Simulation summary

Y3Ir7B2 (space group R-3m) / DFT-r2SCAN / absorption cross section per particle volume (C_abs/V) for a small sphere immersed in water, 400 to 700 nm 12 μm²/μm³ / absorption cross section per particle volume (C_abs/V) for a small sphere immersed in water, 700 to 1350 nm 3.4 μm²/μm³
Hf2Te3 (space group P-1) / r2SCAN+rVV10 / formation energy from the elements -0.9 eV per atom